Simulation summary

Compound, Symmetry, System, Functional, Result
Sn3GeO8, P-4m2, -2% biaxial strain in the (110) plane, r2SCAN+D3(BJ)-ATM, "wavenumber of the lowest-lying optical phonon at the Brillouin zone centre (negative if imaginary) 47.74 1/cm; average high-frequency dielectric constant 3.739; n_avg (long-wavelength limit, mean over directions) 1.934"
La2Fe2Al2C, #12, "biaxially strained by +1.6% in the (001) plane, cell otherwise fixed", SevenNet-l3i5 (machine-learned potential), wavenumber of the lowest-lying optical phonon at the Brillouin zone centre (negative if imaginary) 85.82 1/cm
Mo2Ru3Al2Rh, #38, -, DFT-PBEsol, wavenumber of the lowest-lying optical phonon at the Brillouin zone centre (negative if imaginary) 51.42 1/cm; total EPC strength λ 0.529; electronic MFP λ_e (T = 300 K) 4.834 nm
ordered Hf0.75Zr0.25O2, #10, -, PET-OMat-S (machine-learned potential), wavenumber of the lowest-lying optical phonon at the Brillouin zone centre (negative if imaginary) 77.29 1/cm; orientation-averaged phonon thermal conductivity at 300 K 12.53 W/(m K); average lattice thermal conductivity of the isotopically pure crystal at 300 K 12.61 W/(m K)
Au2Cu, #129, -, DFT-HSE06, wavenumber of the lowest-lying optical phonon at the Brillouin zone centre (negative if imaginary) 50.19 1/cm
Cd2Zn4SeTe5, #156, -, PET-OMAD-S (machine-learned potential), wavenumber of the lowest-lying optical phonon at the Brillouin zone centre (negative if imaginary) 23.04 1/cm; orientation-averaged phonon thermal conductivity at 300 K 3.114 W/(m K); basal-plane (⊥ c) lattice thermal conductivity at T = 300 K 3.254 W/(m K); lattice thermal conductivity parallel to c (300 K) 2.833 W/(m K); average lattice thermal conductivity of the isotopically pure crystal at 300 K 3.168 W/(m K)
InAl5P3Bi3, #156, -, DFT-r2SCAN, wavenumber of the lowest-lying optical phonon at the Brillouin zone centre (negative if imaginary) 20.04 1/cm
Zr3TiC, #221, -, SevenNet-l3i5 (machine-learned potential), wavenumber of the lowest-lying optical phonon at the Brillouin zone centre (negative if imaginary) 90.25 1/cm
Li3AgCl4, #160, "biaxially strained by +2% in the (0001) plane, cell otherwise fixed", DFT-PBEsol, "wavenumber of the lowest-lying optical phonon at the Brillouin zone centre (negative if imaginary) 26.03 1/cm; average high-frequency dielectric constant 2.822; n_avg (long-wavelength limit, mean over directions) 1.680; signed birefringence (n_ε − n_ω) -0.014"
Ra2AsI, #166, uniaxial strain ε = -2% along [11-20], DFT-PBEsol, wavenumber of the lowest-lying optical phonon at the Brillouin zone centre (negative if imaginary) 49.85 1/cm
TiTaNbIr, #216, -, PET-OMAD-S (machine-learned potential), wavenumber of the lowest-lying optical phonon at the Brillouin zone centre (negative if imaginary) 143.3 1/cm
TaTiN2, #51, -, DFT-PBEsol, wavenumber of the lowest-lying optical phonon at the Brillouin zone centre (negative if imaginary) 129.6 1/cm; total EPC strength λ 0.419; electronic MFP λ_e (T = 300 K) 5.367 nm
La2BiSb2, #71, -, DFT-r2SCAN, wavenumber of the lowest-lying optical phonon at the Brillouin zone centre (negative if imaginary) 57.91 1/cm
Cu2ZnI4, #121, -, DFT-PBEsol, "wavenumber of the lowest-lying optical phonon at the Brillouin zone centre (negative if imaginary) 51.13 1/cm; average high-frequency dielectric constant 5.828; n_avg (long-wavelength limit, mean over directions) 2.414; signed birefringence (n_ε − n_ω) 0.010"
Mo3Au2, #139, using the Ta3Au2 cell parameters, PET-OMAD-S (machine-learned potential), wavenumber of the lowest-lying optical phonon at the Brillouin zone centre (negative if imaginary) 89.72 1/cm
CoI3, #148, -, DFT (LDA), wavenumber of the lowest-lying optical phonon at the Brillouin zone centre (negative if imaginary) 62.78 1/cm